Calculated properties

Calculations on a neutral silicon-site vacancy (site 4 of 5) in trigonal SnSi$_5$C$_6$ (P3m1) (48-atom simulation cell, with respect to the elemental phases) with PBEsol yield a ΔE$_f$ of 7.44 eV.
Calculations on a neutral Ga-on-Sb antisite (site 7 of 7) in Ga4Al3Sb7 (R3m) (42-atom cell, from the pure elements) with PET-OMat-S (machine-learned potential) yield a ΔE$_f$ of 1.53 eV.
With MACE-MPA-0+D3(BJ) (machine-learned potential), we obtain for a neutral selenium-on-molybdenum antisite defect in trigonal ordered W$_{0.5}$Mo$_{0.5}$Se$_2$ (P-3m1) (36-atom simulation cell, with respect to the elemental phases) a ΔE$_f$ of 4.12 eV.
With PET-OMAD-S (machine-learned potential), we obtain for a neutral Si vacancy (site 3 of 4) in Ge3Si5 (Amm2) (under +1% of biaxial strain in the (100) plane ({110} on the underlying cubic axes), 32-atom cell, Ge-rich) a ΔE$_f$ of 2.80 eV.
With r2SCAN, we obtain for a neutral indium-site vacancy in trigonal ordered In$_{0.25}$Ga$_{0.75}$N (P3m1) (32-atom simulation cell, with respect to the elemental phases) (remark: doubtful: it includes the strain energy of another functional's geometry) a ΔE$_f$ of 5.61 eV.
Calculations on a neutral arsenic-site vacancy in cubic BAs (F-43m) (As-rich case, periodic cell with 32 atoms) with LDA (remark: doubtful: it includes the strain energy of another functional's geometry) yield a ΔE$_f$ of 5.97 eV.
With PBEsol, we obtain for the neutral germanium self-interstitial in monoclinic Ge$_2$SiN$_4$ (Cc) (28-atom simulation cell, with respect to the elemental phases) a ΔE$_f$ of 7.79 eV.
Calculations on the neutral oxygen self-interstitial in monoclinic ordered Hf$_{0.5}$Ti$_{0.5}$O$_2$ (P2$_1$) (24-atom simulation cell, with respect to the elemental phases) with PBE (remark: doubtful: it includes the strain energy of another functional's geometry) yield a ΔE$_f$ of 2.08 eV.
Calculations on a neutral cadmium-on-zinc antisite defect in tetragonal ZnCdMg$_2$O$_4$ (P4/mmm) (32-atom simulation cell, with respect to the elemental phases) with r2SCAN+rVV10 yield a ΔE$_f$ of 0.58 eV.
With PBEsol, we obtain for a neutral cesium-site vacancy in cubic BiAgCs$_2$F$_6$ (Fm-3m) (30-atom simulation cell, with respect to the elemental phases) a ΔE$_f$ of 3.87 eV.
Calculations on a neutral O vacancy (site 6 of 6) in NbTi3O8 (Pmm2) (24-atom cell, from the pure elements) with r2SCAN yield a ΔE$_f$ of 5.65 eV.
Calculations on a neutral tantalum-site vacancy (site 2 of 4) in monoclinic NbTa$_5$N$_6$ (Cm) (24-atom simulation cell, with respect to the elemental phases) with LDA (remark: doubtful: it includes the strain energy of another functional's geometry) yield a ΔE$_f$ of 5.14 eV.
With PET-OMat-S (machine-learned potential), we obtain for the neutral hafnium self-interstitial in ε-HfH$_2$ (H-rich case, periodic cell with 24 atoms) a ΔE$_f$ of 9.97 eV.
Calculations on a neutral Ge vacancy (next to 3 Co and 6 Ti) in Ti3Co3Ge2Si (P3) (27-atom cell, from the pure elements) with r2SCAN+rVV10 yield a ΔE$_f$ of 3.23 eV.
Calculations on a neutral sulfur-site vacancy in NiAs-type TiS (S-rich case, periodic cell with 36 atoms) with PBE (remark: doubtful: it includes the strain energy of another functional's geometry) yield a ΔE$_f$ of 3.99 eV.
With PET-MAD-S 1.6 (machine-learned potential), we obtain for a neutral Hf vacancy (next to 4 N) in Hf4CN2 (Cmme) (28-atom cell, from the pure elements) a ΔE$_f$ of 3.08 eV.
Calculations on a neutral gallium-site vacancy in zinc-blende GaP (Ga-rich case, periodic cell with 32 atoms) with SevenNet-l3i5 (machine-learned potential) yield a ΔE$_f$ of 3.02 eV.
Calculations on a neutral tellurium-on-lead antisite defect in a sheet of PbSiCTe (36-atom simulation cell, with respect to the elemental phases) with PBE (remark: doubtful: it includes the strain energy of another functional's geometry) yield a ΔE$_f$ of -0.07 eV.
With WC, we obtain for a neutral zirconium-site vacancy (4-fold site) in orthorhombic Ti$_2$ZrO (Cmmm) (32-atom simulation cell, with respect to the elemental phases) (remark: doubtful: it includes the strain energy of another functional's geometry) a ΔE$_f$ of 3.68 eV.
Calculations on a neutral hafnium-site vacancy in rock-salt HfC (Hf-rich case, periodic cell with 32 atoms) with LDA yield a ΔE$_f$ of 9.72 eV.
With LDA, we obtain for a neutral interstitial hydrogen atom in α-Ge (32-atom simulation cell, with respect to the elemental phases) (remark: doubtful: it includes the strain energy of another functional's geometry) a ΔE$_f$ of 1.31 eV.
With PBEsol, we obtain for a neutral Ar interstitial in Mg2Sc (P63/mmc) (24-atom cell, Mg-rich) a ΔE$_f$ of 4.45 eV.
With r2SCAN+D3(BJ)-ATM, we obtain for a neutral phosphorus-on-yttrium antisite defect (site 3 of 3) in trigonal InSc$_2$Y$_3$P$_6$ (P3m1) (48-atom simulation cell, with respect to the elemental phases) a ΔE$_f$ of 5.31 eV.
Calculations on a neutral sulfur-site vacancy (site 8 of 8) in trigonal MoW$_2$NbS$_8$ (P3m1) (36-atom simulation cell, with respect to the elemental phases) with PBE+rVV10L (remark: doubtful: it includes the strain energy of another functional's geometry) yield a ΔE$_f$ of 3.04 eV.
Calculations on a neutral Te-on-Li antisite in Li3BaGaTe4 (P-43m) (36-atom cell, from the pure elements) with PBE+D3 (remark: doubtful: it includes the strain energy of another functional's geometry) yield a ΔE$_f$ of 2.48 eV.
Calculations on a neutral carbon-site vacancy (next to 4 W) in trigonal WSiC$_2$ (P3m1) (32-atom simulation cell, with respect to the elemental phases) with PET-OMAD-S (machine-learned potential) yield a ΔE$_f$ of 0.00 eV.
Calculations on a neutral tin-site vacancy (site 1 of 3) in trigonal ordered Sn$_{0.5}$Si$_{0.5}$C (P3m1) (36-atom simulation cell, with respect to the elemental phases) with PBEsol yield a ΔE$_f$ of 6.09 eV.
Calculations on a neutral aluminum-on-gallium antisite defect (site 1 of 2) in trigonal AlGa$_2$ScN$_4$ (P3m1) (32-atom simulation cell, with respect to the elemental phases) with PBEsol (remark: doubtful: it includes the strain energy of another functional's geometry) yield a ΔE$_f$ of -1.74 eV.
Calculations on a neutral Na-on-Pt antisite (6-fold site) in NaPt2Se3 (P63mc) (24-atom cell, from the pure elements) with PET-OMat-S (machine-learned potential) yield a ΔE$_f$ of 1.37 eV.
Calculations on the neutral arsenic self-interstitial in NaCl-type ScAs (As-rich case, periodic cell with 32 atoms) with PBE (remark: doubtful: it includes the strain energy of another functional's geometry) yield a ΔE$_f$ of 4.72 eV.
Calculations on a neutral oxygen-site vacancy (next to 1 Hf and 1 Zr) in tetragonal ordered Hf$_{0.75}$Zr$_{0.25}$O$_2$ (I-42m) (24-atom simulation cell, with respect to the elemental phases) with LDA (remark: doubtful: it includes the strain energy of another functional's geometry) yield a ΔE$_f$ of 6.93 eV.
With rev-vdW-DF2, we obtain for a neutral strontium-site vacancy in orthorhombic TiSrO$_3$ (Amm2) (40-atom simulation cell, with respect to the elemental phases) (remark: doubtful: it includes the strain energy of another functional's geometry) a ΔE$_f$ of 8.87 eV.